With r2SCAN meta-GGA, we obtain for Y2Nb2C3 [C2/m] a minimum atomic pair distance r_min of 2.143 Å.
Calculations on a (001)-oriented Hf2CuSi4 surface [Cmcm] (5.5 Å film) with DFT (PBEsol) yield a mean distance to the closest neighbouring atom of 2.492 Å, a separation of the film's two opposite outermost atomic planes of 3.843 Å and a minimum atomic pair distance r_min of 2.313 Å.
Calculations on NaLiMn3Te4 [Cm] with DFT (PBEsol) yield a largest local magnetic moment (spin contribution) of 4.139 Bohr magnetons and a ΔE_mix vs. Cm Na2Mn3Te4 and Cm Li2Mn3Te4 of 2.479 meV/atom.
With HSE06 hybrid DFT, we obtain for TlCdCrCl6 [P312] a formation energy from the elements of -1.31 eV/atom.
Calculations on a (10-10)-oriented Ti3In3Al2 surface [P-62m] (6.4 Å film) with AM05 (remark: doubtful: it includes the strain energy of another functional's geometry) yield an E_surf of 1.58 J m⁻².
Calculations on Pb_Ge in SrGeP2O8 [C2/m] (1 in 4) with DFT (PBEsol) yield a ΔE_sub of 2.96 eV.
With SevenNet-0 (machine-learned potential), we obtain for Bi3Se3O [P6_3/m] a frequency of the lowest Γ-point optical mode (negative values denote imaginary frequencies) of -27.89 cm⁻¹.
Calculations on a (110)-oriented Sc2InAlN4 surface [P4/mmm] (4.4 Å film) with r2SCAN meta-GGA yield a computed bandgap of 0.79 eV.